Compound  System  Theory  Remark  Hole optical effective mass [m_e]  Unscreened plasma frequency [eV]
GaP (space group F-43m) doped with 7.7×10²⁰ cm⁻³ Si occupying 3.12% of the P sublattice  neutral dopants in a periodic supercell, undoped r2SCAN lattice parameters, without SOC  TASK on r²SCAN geometries  the same calculation in HSE06 missed its lab check  0.440  1.55
SiGe (space group F-43m) doped with 3.7×10²⁰ cm⁻³ V occupying 1.56% of the Si sublattice  ordered alloy, periodically repeated neutral dopants, lattice constants fixed at the undoped r2SCAN values, no SOC  LAK on r²SCAN geometries  the same calculation in HSE06 missed its lab check  0.413  1.11